First-principles data

Compound	Space group	Case	Method	Remark	Volume [Å³/atom]
Rb2Al2Se3S	Pm	-	MACE-MPA-0 (machine-learned potential)	-	34.5
Ni2LaCaSi4	Amm2	-	optB88-vdW	-	17.7
Ge2SnSiO8	Pmmm	-	rigid-ion Morse (force field)	-	9.7
ordered MgGeSb0.5P0.5As	P1	-	DFT-HSE06	-	25.4
Ag3Sc3Te2Se4	C2/m	-	DFT-r2SCAN	-	23.4
GeAs2Te4	R-3m	R-3m-ordered, unlike-pair fraction 20%	rev-vdW-DF2	-	28.1
Hf5Ge3	P63/mcm	P = 8 GPa	DFT-r2SCAN	-	17.9
Ni3Pt2Fe3	R3m	-	DFT-r2SCAN	-	12.6
HfS	P63/mmc	-	DFT-HSE06	-	16.8
Sc5As4S	I4/mmm	-	DFT-HSE06	-	19.9
Sn2Ni3Cu2	C2/m	+0.75% biaxial strain parallel to (001)	PET-OMat-S (machine-learned potential)	-	16.2
AgFe2S4	Fd-3m	-	DFT-PBEsol	not the ground state	16.1